Simulation summary

r²SCAN+D3(BJ) gives Sr2SCl2 (P-3m1) (remark: doubtful) a hole mass (harmonic mean over directions) of 1.300 m_e.
N12 predicts that SnPbSi2O8 (P2/m) has a hole mass (harmonic mean over directions) of 1.605 m_e.